DFT results

HSE06-D3(BJ)//r2SCAN+rVV10 predicts that the reaction Hf(HCOO)2* + F* + HCOOH(g) → Hf(HCOO)3* + HF(g) at a top Hf atom (originally bonded to 6 F) on a-HfOF₂ (1.39 nm² cell) (remark: not checked against measurements; a state may be metastable; one site of one small amorphous model) has a reaction energy of the ligand's uptake of -0.07 eV.

r2SCAN+rVV10 predicts that the reaction Al* + PEt3(g) → Al(PEt3)* at the added Al atom (originally bonded to 5 F) on α-AlF3(01-12) with one added AlF3 unit (1.92 nm² cell) (remark: not checked against measurements; a state may be metastable) has a reaction energy of the ligand's uptake of -1.19 eV.

RPBE//r2SCAN+rVV10 predicts that the reaction Sn(SCH3)2* + F* + CH3SH(g) → Sn(SCH3)3* + HF(g) at a top Sn atom (originally bonded to 5 O and 1 F) on rutile SnO₂(110) fluorinated to a coverage of 9.3 F atoms/nm² (1.29 nm² cell) (remark: not checked against measurements; a state may be metastable; sensitive to the slab's thickness) has a reaction energy of the ligand's uptake of 0.09 eV.

HSE06-D3(BJ)//r2SCAN+rVV10 predicts that the reaction Hf(HCOO)* + F* + HCOOH(g) → Hf(HCOO)2* + HF(g) at the added Hf atom (originally bonded to 6 F) on HfF4(100) with one added HfF4 unit (1.52 nm² cell) (remark: not checked against measurements) has a reaction energy of the ligand's uptake of -0.52 eV.

RPBE//r2SCAN+rVV10 predicts that the reaction ZrH* + F* + SiH4(g) → ZrH2* + SiH3F(g) at a top Zr atom (originally bonded to 6 F; already out on the surface, 6.4 Å from its lattice site) on fluorinated (1̄11) surface of monoclinic ZrO₂ with 18.0 F atoms per nm² (in a rebuilt form of the surface, 1.33 nm² cell) (remark: not checked against measurements; includes a rearrangement of the surface; the surface has many rebuilt forms, and lower ones may exist; the surface is metastable, as it has a lower form) has a reaction energy of the ligand's uptake of 0.41 eV.

RPBE//r2SCAN+rVV10 gives the reaction Al* + F* + Si(CH3)3(OCH3)(g) → Al(OCH3)* + SiF(CH3)3(g) at a top Al atom (originally bonded to 3 F and 3 O) on fluorinated alpha-Al₂O₃(0001), 10.2 F/nm² (in a rebuilt form of the surface, 1.37 nm² cell) (remark: not checked against measurements; the surface has many rebuilt forms, and lower ones may exist) a reaction energy of the ligand's uptake of -0.77 eV.

rev-vdW-DF2//r2SCAN+rVV10 gives the reaction Zr(hfac)3* + F* + Hhfac(g) → Zr(hfac)4* + HF(g) at a top Zr atom (originally bonded to 6 F) on amorphous ZrF4 (1.39 nm² cell) (remark: not checked against measurements; a state may be metastable; crowded by its periodic images; one site of one small amorphous model) a reaction energy of the ligand's uptake of 0.72 eV.

RPBE//r2SCAN+rVV10 predicts that the reaction Sn* + F* + C2H6(g) → Sn(C2H5)* + HF(g) at a top Sn atom (originally bonded to 6 F) on SnF₄ (001) (1.65 nm² cell) (remark: not checked against measurements) has a reaction energy of the ligand's uptake of 0.23 eV.

rev-vdW-DF2//r2SCAN+rVV10 gives the reaction Ni* + F* + Zn(C2H5)2(g) → Ni(C2H5)* + ZnF(C2H5)(g) at a top Ni atom (originally bonded to 5 F) on NiF₂ (110) (1.20 nm² cell) (remark: not checked against measurements) a reaction energy of the ligand's uptake of 0.12 eV.

HSE06-D3(BJ)//r2SCAN+rVV10 gives the reaction ScBr2* + F* + SiBr4(g) → ScBr3* + SiFBr3(g) at a top Sc atom (originally bonded to 6 F) on ScF3(100) at its sixfold site (1.62 nm² cell) (remark: not checked against measurements; a state may be metastable) a reaction energy of the ligand's uptake of 0.27 eV.

rev-vdW-DF2//r2SCAN+rVV10 predicts that the reaction Pb* + F* + SiCl4(g) → PbCl* + SiFCl3(g) at a top Pb atom (originally bonded to 7 F) on β-PbF₂ (111) facet (1.35 nm² cell) (remark: not checked against measurements; may include a rearrangement of the surface) has a reaction energy of the ligand's uptake of -0.38 eV.

r2SCAN+rVV10 gives the reaction Hf(Me2amd)* + F* + H(Me2amd)(g) → Hf(Me2amd)2* + HF(g) (Me2amd = N,N'-dimethylacetamidinate) at a top Hf atom (originally bonded to 6 F) on a-HfF₄ (1.39 nm² cell) (remark: not checked against measurements; a state may be metastable; one site of one small amorphous model) a reaction energy of the ligand's uptake of 0.63 eV.

RPBE//r2SCAN+rVV10 gives the reaction NiCl2(py)* + pyridine(g) → NiCl2(py)2* (py = pyridine) at a top Ni atom (originally bonded to 5 O) on bare NiO(100) (1.38 nm² cell) (remark: not checked against measurements) a reaction energy of the ligand's uptake of 0.06 eV.